DFT results

Calculations on a coherent rutile TiO2/SiO2 multilayer with periodic (100) stacking (alternating 3 and 1 cation planes, relaxed to zero stress, space group P2/m, ideal rutile axes, single-domain response at constant strain and 0 K) with r2SCAN+rVV10 with PBEsol's Born charges and ε∞ (remark: this method missed its lab check; undoped rutile TiO2 comes out much too soft) yield a lowest principal static permittivity of 32.7, a middle principal static permittivity of 66.1 and a highest principal static permittivity of 149.

With r2SCAN+rVV10 with PBEsol's Born charges and ε∞, we obtain for SrTiO3 perovskite ((110) film clamped to the lattice of LaNiO3, space group Imm2, pseudocubic axes a ≤ b, single domain at 0 K and fixed strain) (remark: this method missed its lab check; a very soft mode makes the permittivity uncertain normal to the film; functionals disagree over twofold along one direction; functionals disagree on whether it's polar; the cell is polar, so this may be a frozen ferroelectric's response; omits the quantum motion that keeps real SrTiO3 non-polar) a lowest principal static permittivity of 97.6, a middle principal static permittivity of 417 and a highest principal static permittivity of 1400.

With PBEsol, we obtain for perovskite CaTiO3 with 1 Mg_Ti and 2 Ta_Ti substitutions in 8 formula units (lowest-energy configuration found, zero stress, space group P1, pseudocubic axes a ≤ b ≤ c, single-domain response at 0 K and constant strain) (remark: the same calculation in r2SCAN+rVV10 missed its lab check; the cell is polar, so this may be a frozen ferroelectric's response; r2SCAN+rVV10 overestimates undoped CaTiO3's permittivity) a lowest principal static permittivity of 58.7, a middle principal static permittivity of 132 and a highest principal static permittivity of 166.

With r2SCAN+rVV10 with PBEsol's Born charges and ε∞, we obtain for Zr-substituted perovskite SrTiO3 (1 Zr on Ti sites per 4 formula units) ((111) film at 0% biaxial strain, space group P1, pseudocubic axes a ≤ b ≤ c, single domain at 0 K and fixed strain) (remark: this method missed its lab check; for one orientation of the dopants; the cell is polar, so this may be a frozen ferroelectric's response; omits the quantum motion that keeps real SrTiO3 non-polar) a lowest principal static permittivity of 48.8, a middle principal static permittivity of 105 and a highest principal static permittivity of 150.

With LDA, we obtain for rutile TiO2 with 1 Ti replaced by Al and 1 interstitial hydrogen in a supercell of 8 formula units (pseudomorphic (110) film on MoO2, lowest-energy arrangement identified, space group P1, parent rutile axes, a ≤ b, single-domain constant-strain response at 0 K) (remark: the same calculation in r2SCAN+rVV10 missed its lab check; undoped rutile TiO2 comes out much too soft) a lowest principal static permittivity of 34.2, a middle principal static permittivity of 48.6 and a highest principal static permittivity of 78.4.

Calculations on perovskite SrTiO3 with 1 N_O and 1 F_O substitutions in 8 formula units (lowest-energy configuration found, zero stress, space group P1, pseudocubic axes a ≤ b ≤ c, single-domain response at 0 K and constant strain) with r2SCAN+rVV10 with PBEsol's Born charges and ε∞ (remark: this method missed its lab check; a very soft mode makes the permittivity uncertain along one axis; functionals disagree on how polar it is; the cell is polar, so this may be a frozen ferroelectric's response; its symmetry isn't settled; omits the quantum motion that keeps real SrTiO3 non-polar) yield a lowest principal static permittivity of 95.7, a middle principal static permittivity of 272 and a lower bound on the highest principal static permittivity of 250.

With r2SCAN+rVV10 with PBEsol's Born charges and ε∞, we obtain for an anatase TiO2 supercell of 16 formula units with 1 Ti replaced by Sr and 2 H added interstitially (lowest-energy configuration found, relaxed to zero stress, space group C2, parent anatase axes with a ≤ b, single domain at 0 K and constant strain) (remark: this method missed its lab check) a lowest principal static permittivity of 26.5, a middle principal static permittivity of 42.3 and a highest principal static permittivity of 44.8.

With LDA, we obtain for Hf-alloyed RP Sr3Ti2O7 (1 Ti → Hf per 2 f.u.) (stress-free, space group C2, the ideal Ruddlesden-Popper cell's axes a ≤ b, single domain at 0 K and fixed strain) (remark: the same calculation in r2SCAN+rVV10 missed its lab check; the cell is polar, so this may be a frozen ferroelectric's response; its symmetry isn't settled) a lowest principal static permittivity of 25.2, a middle principal static permittivity of 118 and a highest principal static permittivity of 123.

Calculations on rutile-type TiO2 with 4 Sn substituted for Ti per 8 formula units (single quasi-random configuration, monoclinic Cm, ideal rutile axes a ≤ b, monodomain at 0 K, cell clamped at its zero-stress dimensions) with LDA (remark: the same calculation in r2SCAN+rVV10 missed its lab check; the cell is polar, so this may be a frozen ferroelectric's response; undoped rutile TiO2 comes out much too soft) yield a lowest principal static permittivity of 40.8, a middle principal static permittivity of 43.4 and a highest principal static permittivity of 45.6.

With r2SCAN+rVV10 with PBEsol's Born charges and ε∞, we obtain for NaTaO3 perovskite ((001) film at +3% biaxial strain, space group Cc, pseudocubic axes a ≤ b, single domain at 0 K and fixed strain) (remark: this method missed its lab check; the cell is polar, so this may be a frozen ferroelectric's response; the soft mode is very sensitive to the pseudopotentials) a lowest principal static permittivity of 45.7, a middle principal static permittivity of 50.0 and a highest principal static permittivity of 88.2.

Calculations on the rutile phase of TiO2 ((101) film at -1% biaxial strain, space group P21/c, the ideal rutile cell's axes, single domain at 0 K and fixed strain) with r2SCAN+rVV10 with PBEsol's Born charges and ε∞ (remark: this method missed its lab check; functionals disagree over twofold along one direction; undoped rutile TiO2 comes out much too soft) yield a lowest principal static permittivity of 189, a middle principal static permittivity of 193 and a highest principal static permittivity of 329.

With PBEsol, we obtain for Zr-doped anatase TiO2 (1 Zr replacing Ti per 8 f.u.) ((101) film at -2% biaxial strain, space group Cm, the ideal anatase cell's axes, single domain at 0 K and fixed strain) (remark: the same calculation in r2SCAN+rVV10 missed its lab check; the cell is polar, so this may be a frozen ferroelectric's response) a lowest principal static permittivity of 23.4, a middle principal static permittivity of 46.2 and a highest principal static permittivity of 73.5.

Calculations on SrTiO3 perovskite ((001) film coherently strained to SrRuO3, space group P1, pseudocubic axes a ≤ b, single domain, 0 K, constant strain) with LDA (remark: the same calculation in r2SCAN+rVV10 missed its lab check; a very soft mode makes the permittivity uncertain normal to the film; functionals disagree over twofold along one direction; functionals disagree on how polar it is; the cell is polar, so this may be a frozen ferroelectric's response; its symmetry isn't settled; omits the quantum motion that keeps real SrTiO3 non-polar) yield a lowest principal static permittivity of 403, a lower bound on the middle principal static permittivity of 330 and a highest principal static permittivity of 500.

Calculations on a rutile cell of 8 TiO2 formula units with 2 Ti replaced with Ga and 1 O atom removed (RuO2-clamped (101) epitaxial film, most stable arrangement identified, space group P1, ideal rutile axis convention, fixed-strain monodomain values at 0 K) with PBEsol (remark: the same calculation in r2SCAN+rVV10 missed its lab check; for one orientation of the dopants; undoped rutile TiO2 comes out much too soft) yield a lowest principal static permittivity of 52.5, a middle principal static permittivity of 77.2 and a highest principal static permittivity of 113.

With LDA, we obtain for the 8-formula-unit anatase TiO2 cell containing 2 La_Ti and 2 Cl_O (space group P-1, lowest-energy configuration sampled, fully relaxed at zero pressure, a ≤ b in the parent anatase frame, single domain, strain held fixed, 0 K) (remark: the same calculation in r2SCAN+rVV10 missed its lab check; the anatase cell is probably only metastable; the anatase cell is partly reconstructed) a lowest principal static permittivity of 12.4, a middle principal static permittivity of 15.9 and a highest principal static permittivity of 23.7.

With r2SCAN+rVV10 with PBEsol's Born charges and ε∞, we obtain for a (111)-oriented rock-salt MgO/BeO superlattice (2 and 1 cation planes in turn, stress-free, space group Pc, pseudocubic axes a ≤ b ≤ c, single domain at 0 K and fixed strain) (remark: not checked against measurements; the rock-salt cell is probably only metastable; the rock-salt cell is far from its ideal form; functionals give different space groups; r2SCAN+rVV10 misses the rise in permittivity seen in real (Be,Mg)O films) a lowest principal static permittivity of 8.50, a middle principal static permittivity of 9.18 and a highest principal static permittivity of 9.43.

With r2SCAN+rVV10 with PBEsol's Born charges and ε∞, we obtain for SrTiO3 perovskite ((110) film at -2% biaxial strain, space group Imm2, pseudocubic axes a ≤ b, single domain at 0 K and fixed strain) (remark: this method missed its lab check; a very soft mode makes the permittivity uncertain normal to the film; functionals disagree over twofold along one direction; functionals disagree on whether it's polar; the cell is polar, so this may be a frozen ferroelectric's response; omits the quantum motion that keeps real SrTiO3 non-polar) a lowest principal static permittivity of 116, a middle principal static permittivity of 458 and a highest principal static permittivity of 1150.

With PBEsol, we obtain for perovskite CaTiO3 with 1 Mg substituting for Ti and 1 O vacancy per 8 formula units (lowest-energy configuration found, zero stress, space group P1, pseudocubic axes a ≤ b ≤ c, single-domain response at 0 K and constant strain) (remark: the same calculation in r2SCAN+rVV10 missed its lab check; the cell is polar, so this may be a frozen ferroelectric's response; r2SCAN+rVV10 overestimates undoped CaTiO3's permittivity) a lowest principal static permittivity of 118, a middle principal static permittivity of 146 and a highest principal static permittivity of 163.

Calculations on (Ga, Sb) co-doped rutile TiO2 with 1 Ga and 1 Sb on Ti sites in 8 formula units (Imm2 symmetry, lowest in energy of the configurations tested, zero-stress cell, axes as in ideal rutile (a ≤ b), single domain at constant strain and 0 K) with LDA (remark: the same calculation in r2SCAN+rVV10 missed its lab check; undoped rutile TiO2 comes out much too soft) yield a lowest principal static permittivity of 105, a middle principal static permittivity of 111 and a highest principal static permittivity of 113.

With LDA, we obtain for perovskite SrTiO3 with 1 Al for Ti and 1 Ta for Ti in 8 formula units (lowest arrangement found, stress-free, space group Pm, pseudocubic axes a ≤ b ≤ c, single domain at 0 K and fixed strain) (remark: the same calculation in r2SCAN+rVV10 missed its lab check; functionals disagree over twofold along one direction; the cell is polar, so this may be a frozen ferroelectric's response; omits the quantum motion that keeps real SrTiO3 non-polar) a lowest principal static permittivity of 131, a middle principal static permittivity of 156 and a highest principal static permittivity of 184.

With r2SCAN+rVV10 with PBEsol's Born charges and ε∞, we obtain for a (001)-oriented SrTiO3/BaZrO3 perovskite superlattice (1 and 1 cation planes in turn, stress-free, space group Pc, pseudocubic axes a ≤ b, single domain at 0 K and fixed strain) (remark: this method missed its lab check; the cell is polar, so this may be a frozen ferroelectric's response; omits the quantum motion that keeps real SrTiO3 non-polar) a lowest principal static permittivity of 30.7, a middle principal static permittivity of 42.9 and a highest principal static permittivity of 49.8.

With PBEsol, we obtain for a (001)-oriented rock-salt MgO/BeO superlattice (1 and 1 cation planes in turn, stress-free, space group P21, pseudocubic axes a ≤ b, single domain at 0 K and fixed strain) (remark: not checked against measurements; the rock-salt cell is probably only metastable; r2SCAN+rVV10 misses the rise in permittivity seen in real (Be,Mg)O films) a lowest principal static permittivity of 7.11, a middle principal static permittivity of 8.23 and a highest principal static permittivity of 8.51.

With LDA, we obtain for a (110) superlattice of rutile TiO2 and SnO2 (2 and 2 cation planes in turn, stress-free, space group P-1, the ideal rutile cell's axes a ≤ b, single domain at 0 K and fixed strain) (remark: the same calculation in r2SCAN+rVV10 missed its lab check; undoped rutile TiO2 comes out much too soft) a lowest principal static permittivity of 20.4, a middle principal static permittivity of 23.6 and a highest principal static permittivity of 113.

With LDA, we obtain for an anatase TiO2 supercell of 8 formula units with 1 Ti replaced by Zn and 2 H added interstitially (lowest-energy configuration found, relaxed to zero stress, space group P1, parent anatase axes with a ≤ b, single domain at 0 K and constant strain) (remark: the same calculation in r2SCAN+rVV10 missed its lab check) a lowest principal static permittivity of 21.6, a middle principal static permittivity of 47.0 and a highest principal static permittivity of 48.2.

Calculations on an anatase TiO2 supercell of 12 formula units containing 3 substitutional Sc (Ti site) and 1 interstitial Sc (lowest-energy configuration found, relaxed to zero stress, space group P1, parent anatase axes with a ≤ b, single domain at 0 K and constant strain) with r2SCAN+rVV10 with PBEsol's Born charges and ε∞ (remark: this method missed its lab check; functionals disagree over twofold along one direction; the cell is polar, so this may be a frozen ferroelectric's response) yield a lowest principal static permittivity of 19.2, a middle principal static permittivity of 34.3 and a highest principal static permittivity of 76.3.

Calculations on a rutile cell of 16 TiO2 formula units with 2 Ti replaced with Al and 1 O atom removed (configuration: lowest energy found, film: (110) pseudomorphic on RuO2, space group: Cm, axes: ideal rutile with a ≤ b, single domain, 0 K, fixed strain) with PBEsol (remark: the same calculation in r2SCAN+rVV10 missed its lab check; the rutile cell can't hold a distortion that may lower it; for one orientation of the dopants; the cell is polar, so this may be a frozen ferroelectric's response; undoped rutile TiO2 comes out much too soft) yield a lowest principal static permittivity of 62.8, a middle principal static permittivity of 67.7 and a highest principal static permittivity of 81.6.

With r2SCAN+rVV10 with PBEsol's Born charges and ε∞, we obtain for perovskite SrTiO3 with 1 Zn for Ti and 2 Ta for Ti in 4 formula units (lowest arrangement found, stress-free, space group P1, pseudocubic axes a ≤ b ≤ c, single domain at 0 K and fixed strain) (remark: this method missed its lab check; a very soft mode makes the permittivity uncertain along one axis; functionals disagree over twofold along one direction; functionals disagree on whether it's polar; the cell is polar, so this may be a frozen ferroelectric's response; omits the quantum motion that keeps real SrTiO3 non-polar) a lowest principal static permittivity of 256, a middle principal static permittivity of 317 and a highest principal static permittivity of 1600.

With LDA, we obtain for a rutile cell of 12 TiO2 formula units with 1 Ti replaced with Zn and 1 O atom removed (lowest arrangement found, stress-free, space group Pm, the ideal rutile cell's axes a ≤ b, single domain at 0 K and fixed strain) (remark: the same calculation in r2SCAN+rVV10 missed its lab check; a very soft mode makes the permittivity uncertain along one axis; the cell is polar, so this may be a frozen ferroelectric's response; undoped rutile TiO2 comes out much too soft) a lowest principal static permittivity of 84.9, a middle principal static permittivity of 118 and a highest principal static permittivity of 280.

With PBEsol, we obtain for rutile TiO2 with 1 Ti replaced by Lu and 1 interstitial hydrogen in a supercell of 8 formula units (stress-free P1 phase, most stable arrangement tested, ideal rutile frame with a ≤ b, single-domain state at fixed strain and 0 K) (remark: the same calculation in r2SCAN+rVV10 missed its lab check; undoped rutile TiO2 comes out much too soft) a lowest principal static permittivity of 33.6, a middle principal static permittivity of 85.2 and a highest principal static permittivity of 120.

Calculations on Ca-doped rock-salt MgO (8 Ca replacing Mg in 16 formula units) (1 SQS cell, unstressed, sp. gr. P1, a_pc ≤ b_pc ≤ c_pc, monodomain, 0 K, const. strain) with LDA (remark: the same calculation in r2SCAN+rVV10 missed its lab check; r2SCAN+rVV10 misses the rise in permittivity seen in real (Be,Mg)O films) yield a lowest principal static permittivity of 18.8, a middle principal static permittivity of 20.2 and a highest principal static permittivity of 25.4.

Calculations on a rutile cell of 8 TiO2 formula units with 1 Ti replaced with Mg and 1 O atom removed (MoO2-clamped (101) epitaxial film, most stable arrangement identified, space group P1, ideal rutile axis convention, fixed-strain monodomain values at 0 K) with r2SCAN+rVV10 with PBEsol's Born charges and ε∞ (remark: this method missed its lab check; for one orientation of the dopants; the cell is polar, so this may be a frozen ferroelectric's response; undoped rutile TiO2 comes out much too soft) yield a lowest principal static permittivity of 53.8, a middle principal static permittivity of 75.6 and a highest principal static permittivity of 152.

With r2SCAN+rVV10 with PBEsol's Born charges and ε∞, we obtain for CaZrO3 perovskite (epitaxial (110) film, in-plane biaxial strain of +2%, orthorhombic Pnma, pseudocubic a ≤ b, monodomain, 0 K, strain held fixed) (remark: not checked against measurements) a lowest principal static permittivity of 29.0, a middle principal static permittivity of 29.9 and a highest principal static permittivity of 79.5.